GeSi2 (space group C2/m), +1.5% biaxial strain in the (001) plane; GW (G₀W₀@PBEsol); calculated band gap: 0.72 eV